Calculated properties

[RPBE ΔSCF on r2SCAN+rVV10 geometries] bare C54-TiSi2(001), surface Ti atom (bonded to H and 8 Si, and to C of the adsorbate; 0.1 Å above the adsorbate-free surface's top heavy atom) beside intact adsorbed InMe3, coverage 0.64 per nm² (remark: its lab check passed, but had no case like this; the thin slab distorts; the surface is metastable, as it has a lower form; at best metastable, as a reacted form is lower): XPS chemical shift of Ti 2p3/2 from the substrate component = 0.72 eV
[RPBE ΔSCF on r2SCAN+rVV10 geometries] bare TiN(100), surface Ti atom (bonded to 5 N, and to C of the adsorbate; level with the adsorbate-free surface's top heavy atom) beside the adsorbed product of the step Ru(dmbd)(CO)3 → Ru(dmbd)(CO)2* + CO* (dmbd = 2,3-dimethylbutadiene), coverage 0.86 per nm² (remark: its lab check passed, but had no case like this; the product may have lower forms): XPS chemical shift of Ti 2p3/2 from the substrate component = -0.03 eV
[r2SCAN ΔSCF on r2SCAN+rVV10 geometries] clean anatase TiO₂(101), surface Ti atom (bonded to 5 O, and to N of the adsorbate; 0.5 Å below the adsorbate-free surface's top heavy atom) beside the adsorbed product of the step Hf(NMe2)4 → Hf(NMe2)3* + NMe2*, θ = 0.86 nm⁻² (remark: its lab check passed, but had no case like this; the product may have lower forms; less sure, as electrons probably drifted into a level that the hole pulls down; less sure for a transition metal in a compound): XPS chemical shift of Ti 2p3/2 from the substrate component = -0.70 eV, final-state term of ΔEB(Ti 2p3/2) relative to the substrate peak = -0.08 eV
[PBEsol ΔSCF on r2SCAN+rVV10 geometries] amorphous Al2O3 with 7.2 OH per nm², Ti atom (bonded to 4 Cl, and to 2 O of the surface) of intact adsorbed TiCl4, coverage 0.90 per nm² (remark: not checked against measurements; one small patch, and a learned potential made the glass; the surface is metastable, as it has a lower form; less sure, as electrons probably drifted into a level that the hole pulls down; less sure for a transition metal in a compound): Ti 2p3/2 core-level shift with respect to Ti bound to 4 Cl atoms in gaseous TiCl₄ = -1.83 eV